With r2SCAN, we obtain for gallium tin oxide (Ga₄SnO₈) (C2/m) a depth of the self-trapped hole's level of 1.95 eV, a hole self-trapping energy of 0.79 eV and a depth of the level of a hole self-trapped on O of 1.95 eV.